Computed values

According to HSE06 hybrid DFT, Au3BiLa3Sb3 (R3c) (species: O2) has an energy given off on taking up O2 of 7.77 eV per molecule and a mass that the first step takes up as O2 of 0.7 %. According to r2SCAN meta-GGA, the (111) facet of C15 Laves phase BaPd2 has a surface energy of 0.83 J/m².